{"formula": "Pb3Ga3Ge2SbO14", "sg": "P321", "xc": "r2SCAN", "electron effective mass [m0]": 0.51}
{"formula": "Cs2HfCl4Br2", "sg": "C2/m, no. 12", "xc": "optB88-vdW", "remark": "doubtful", "electron effective mass [m0]": 2.10}
{"formula": "TlGa4AlP6", "sg": "P3m1, no. 156", "xc": "r2SCAN", "electron effective mass [m0]": 0.28}
{"formula": "MgTiO3 (magnesium metatitanate)", "sg": "Cmc2_1, no. 36", "xc": "r2SCAN+D3(BJ)", "remark": "doubtful", "electron effective mass [m0]": 2.17}
{"formula": "Zn5SSe2Te2", "sg": "R3m, no. 160", "xc": "r2SCAN", "electron effective mass [m0]": 0.14}
{"formula": "YTaO4 (yttrium tantalate)", "sg": "I4_1/amd, no. 141", "xc": "PBEsol", "electron effective mass [m0]": 0.59}
{"formula": "SrNb2Se6", "sg": "C2/m, no. 12", "xc": "r2SCAN", "remark": "doubtful", "electron effective mass [m0]": 1.11}
{"formula": "TlCdFBr2", "sg": "P21/m", "xc": "r2SCAN+rVV10", "electron effective mass [m0]": 0.51}
{"formula": "Rb2Au2HfS4", "sg": "C222, no. 21", "xc": "r2SCAN", "electron effective mass [m0]": 0.32}
{"formula": "Mg2GeZn2O5", "sg": "R3m, no. 160", "xc": "BEEF-vdW", "electron effective mass [m0]": 0.34}
{"formula": "NaCa2BiO", "sg": "P4/mmm, no. 123", "xc": "SOGGA", "electron effective mass [m0]": 0.11}
{"formula": "Rb2LiIrI2Br4", "sg": "C2/m, no. 12", "xc": "LDA", "remark": "doubtful", "electron effective mass [m0]": 1.15}
{"formula": "MgPtO3", "sg": "R3c, no. 161", "xc": "PBEsol", "electron effective mass [m0]": 2.11}
{"formula": "CsAuSe2O8", "sg": "P-1, no. 2", "xc": "r2SCAN+D3(BJ)-ATM", "remark": "doubtful", "electron effective mass [m0]": 3.76}
{"formula": "Ca3Zn3S5Se", "sg": "P3m1, no. 156", "xc": "LDA", "electron effective mass [m0]": 0.19}
{"formula": "KSr2Nb3O10", "sg": "P4/mmm, no. 123", "xc": "r2SCAN", "electron effective mass [m0]": 0.44}
{"formula": "BaSI", "sg": "Immm, no. 71", "xc": "TASK", "electron effective mass [m0]": 0.84}
{"formula": "CsLiZnSe2", "sg": "I-4m2, no. 119", "xc": "HSE06", "electron effective mass [m0]": 0.22}
{"formula": "CdZn5STe2Se3", "sg": "Cm, no. 8", "xc": "r2SCAN", "electron effective mass [m0]": 0.13}
{"formula": "AlGa3Se4F4", "sg": "P3m1", "xc": "HSE06+D3(BJ)", "electron effective mass [m0]": 0.23}
{"formula": "Y2InSbO7", "sg": "Ama2, no. 40", "xc": "r2SCAN", "electron effective mass [m0]": 0.38}
{"formula": "ordered Hf0.2Ti0.8S2", "sg": "C2/m, no. 12", "xc": "r2SCAN+rVV10", "remark": "doubtful", "electron effective mass [m0]": 0.63}
{"formula": "Ag2Cu2TiTe4", "sg": "I-42m", "xc": "r2SCAN", "electron effective mass [m0]": 1.08}
{"formula": "MgPbSSe", "sg": "C2/m, no. 12", "xc": "PBEsol", "electron effective mass [m0]": 0.28}